compound  system  method  remark  result
first-order saddle point in the aqueous H3O⁺ acid hydrolysis of the Mo-O bond of the MoO2(OH)-OMoO2OH cluster modelling MoO3  3 further explicit waters, etchant at 1 mol/L, hydrolysis; at this point: Mo-O breaks  ωB97M-V/SMD//B3LYP-D4  -  charge of the departing O atom in the intrinsic atomic orbital basis -0.56 e
amorphous In-Ga-Zn oxide (In:Ga:Zn = 10:1:1)  O atom (of a hydroxyl; neighbours In at 2.25 Å (which has 6 O), In at 2.27 Å (6 O), In at 2.28 Å (6 O); H at 0.983 Å; 0.98 Å from the defect) at interstitial H (charge +1; as a hydroxyl; nearest metals In at 2.8 Å, In at 2.9 Å, In at 2.9 Å, In at 3.0 Å and In at 3.0 Å), 1 eV broadening, energy scale calibrated to ZnO's measured peak  r²SCAN with half a core hole  such values missed their lab check; a learned potential made the glass; includes a lasting rearrangement of the glass  X-ray absorption onset E_onset at the O K edge (0.25 Mb criterion) 533.30 eV; intensity-weighted mean energy of the O K-edge absorption (528–548 eV) 540.04 eV; oxygen K-edge absorption peak energy (1st of 3 peaks) 534.8 eV; E_peak (O K-edge XAS, 2nd of 3 peaks) 539.4 eV; O K-edge absorption peak energy (3rd of 3 peaks) 543.0 eV
initially bare Si-Co-Si-trilayer-terminated CoSi2(111) after adsorption of 8.2 Cl per nm²  1.10 nm² cell  r²SCAN+rVV10  from a provisional projection  avg. ICOHP (Si–Co back bonds, intact), before modification, surface Si binding 1 added Cl -2.43 eV; ⟨ICOHP⟩ of intact Si–Co backbonds, after modification, surface Si with 1 added Cl -1.72 eV
monoclinic zirconium(IV) oxide  vacancy-Sc pair (VO–ScZr), charge +2, spin 1/2, on the O site with 3 Zr at a mean 2.09 Å, about C1 symmetry, nucleus: O with 1 Sc at 2.17 Å and 2 Zr at 2.22 to 2.36 Å, with the most spin  PBEsol on HSE06 geometries  -  Fermi contact hyperfine coupling a_iso of ¹⁷O -21.9 MHz; ¹⁷O anisotropic HFCC A_aniso (A∥ = A_iso + 2A_aniso) -82.8 MHz; e²qQ/h for ¹⁷O -8.59 MHz; spin-up minus spin-down electron count in the atom's Voronoi cell 0.558 electrons